DFT results

We ran transition-state theory on rev-vdW-DF2//r²SCAN+rVV10 on the reaction O-H* + Ru(tmm)(CO)3 → O-Ru(CO)3(tmm·H)* (Ru(tmm)(CO)3 = tricarbonyl(trimethylenemethane)ruthenium) at a full inhibitor layer of (dimethylamino)dimethyl(octyl)silane (bound by SiMe2(nOct)(NMe2) + H* → SiC10H23* + C2H7N; 2.8 per nm²) on amorphous SiO<sub>2</sub> with 4.1 OH/nm² (in-plane cell area 1.45 nm², pressure of the gas 10 Pa) (remark: not checked against measurements; from a constrained structure, not a true saddle; one patch of a glass that a learned potential made; the slab has a lower form; with estimated vibrations) and found that its Arrhenius parameter E<sub>a</sub> for the rate constant from the adsorbed state at 250 °C is 4.35 eV, its log k (base 10, k in s⁻¹) for the surface reaction from the adsorbed state at 250 °C is -30.0 and its log10 of the reactive sticking coefficient at 250 °C is -41.9.
We ran transition-state theory on optB88-vdW//r²SCAN+rVV10 on the reaction HfCl4 → HfCl3* + Cl* at a full inhibitor layer of (dimethylamino)trimethylsilane (bound by SiMe3(NMe2) → SiC5H14N* + ½ H2; 2.2 per nm²), less one molecule per cell, on clean Ru(10-10) (in-plane cell area 0.92 nm², pressure of the gas 10 Pa) (remark: not checked against measurements; its electronic state is in doubt; r2SCAN+rVV10's magnetism here may be an artefact; the product can fall back, so it assumes a further step that takes 1 s; with estimated vibrations) and found that its log10 of the net turnover frequency in s⁻¹ at 150 °C, neglecting competing reactions is 0.4, its log10 of the net turnover frequency in s⁻¹ at 250 °C, neglecting competing reactions is 0.5 and its log10 of the net turnover frequency in s⁻¹ at 350 °C, neglecting competing reactions is 0.5.
When the reaction O-H* + SiMe3(NMe2) → O-SiMe3* + HNMe2 (SiMe3(NMe2) = (dimethylamino)trimethylsilane) on amine-functionalized monoclinic HfO<sub>2</sub>(001) bearing 3.8 bridging NH<sub>2</sub> and 3.8 bridging OH groups per square nanometer (in-plane cell area 1.06 nm², pressure of the gas 10 Pa) is calculated with transition-state theory on ωB97M-V//r²SCAN+rVV10 (remark: r2SCAN+rVV10 missed its lab check on sticking probabilities; an approximate top, which may be no true saddle; the slab has a lower form; with estimated vibrations), the log k (base 10, k in s⁻¹) for the surface reaction from the adsorbed state at 250 °C is -8.8.
We ran r²SCAN+rVV10 on the reaction AlH3(NMe3) → AlH3* + NMe3* (AlH3(NMe3) = trihydrido(trimethylamine)aluminium) on bare TiN(100) (1.16 nm² cell) (remark: this method missed its lab check on barriers; a lower path may exist; its electronic state is in doubt; the saddle may be that of another motion) and found that its activation energy from the adsorbed state is 0.63 eV and its TS energy relative to separated reactants is -1.49 eV.
When the reaction C4H11OSi* → CH3* + C3H8OSi* at a full inhibitor layer of methoxytrimethylsilane (bound by SiMe3(OMe) → SiC4H11O* + ½ H2; 2.7 per nm²) on clean W(110) (surface cell area 1.48 nm²) is calculated with transition-state theory on optB88-vdW//r²SCAN+rVV10 (remark: r2SCAN+rVV10 missed its lab check on layers' densities and losses; other bonds change too; some of the layer's molecules broke further as it was packed; the products may lie far above their lowest places; with estimated vibrations), the log10 of the reverse rate constant in s⁻¹ at 250 °C is -10.3.
When the reaction MoCl5 → MoCl4* + Cl* at a full inhibitor layer of aniline (bound by aniline → C6H6N* + ½ H2; 3.7 per nm²), less one molecule per cell, on clean Cu(110) (in-plane cell area 1.08 nm², pressure of the gas 10 Pa) is calculated with transition-state theory on optB88-vdW//r²SCAN+rVV10 (remark: not checked against measurements; other bonds change too; the inhibitors move aside, over an unknown barrier; with estimated vibrations), the Arrhenius parameter E<sub>a</sub> for the rate constant from the adsorbed state at 400 °C is 0.36 eV, the log k (base 10, k in s⁻¹) for the surface reaction from the adsorbed state at 400 °C is 10.5, the log10 of the reverse rate constant in s⁻¹ at 400 °C is 11.5 and the log10 of the site-normalized forward reaction rate in s⁻¹ at 400 °C, treating the reaction as irreversible is 4.1.